According to LAK, Pt2SSe3 (space group Pm) (Pm order with 33% unlike pairs) (remark: doubtful: it includes the strain energy of another functional's geometry) has an energy difference ΔE with respect to the P2/m ordered configuration of 2.552 meV atom⁻¹.

According to DFT-PBEsol, ScInN2 (space group P4/mmm) has an energy difference ΔE with respect to the P2/m ordered configuration of 26.12 meV atom⁻¹.

At the LDA (VWN) level, NaLi₂F₃ (space group No. 11) (remark: doubtful: it includes the strain energy of another functional's geometry) shows an energy difference ΔE with respect to the P2/m ordered configuration of -20.76 meV atom⁻¹.

At the MACE-MPA-0+D3(BJ) (machine-learned potential) level, Y2GaAlN4 (space group Imma) (Imma order with 46% unlike pairs) shows an energy difference ΔE with respect to the P2/m ordered configuration of -1.932 meV atom⁻¹.

According to DFT-PBEsol, ordered Sc₀.₅Al₀.₂₅In₀.₂₅N (space group No. 74) (46% unlike-species pairs, Imma ordering) has an energy difference ΔE with respect to the P2/m ordered configuration of 3.668 meV atom⁻¹.